* VGaY2O7 (Cm, No. 8): PBEsol atomic volume 14.3 A^3/atom
* CoCdO3 (P4/mmm, No. 123), under 8 GPa pressure: PBEsol net magnetic moment μ 0.47 μB/atom
* ordered Sc0.25In0.5Al0.25N (P-42m, No. 111): r²SCAN shear modulus (VRH average) 62.39 GPa, E_VRH 165.3 GPa, second-order elastic constant C11 214.2 GPa, second-order elastic constant C12 132.8 GPa, second-order elastic constant C13 133.4 GPa
* GaCoFe2 (P4/mmm, No. 123): PET-OMat-S (machine-learned potential) compression modulus 144 GPa